Be (P63/mmc), cleavage on the (11-20) plane, cut between atomic planes 1.13 Å apart; r²SCAN (remark: not checked against measurements); Griffith work of fracture after relaxation in a 1×1 in-plane cell (both fracture surfaces together): 4.38 J m⁻²; sum of the unrelaxed surface energies of the two cleavage faces (γ1 + γ2): 4.52 J m⁻²; peak tensile stress in unrelaxed cleavage: 35.3 GPa; opening displacement at peak traction: 0.54 Å; ideal work of separation per severed bond (no relaxation): 0.33 eV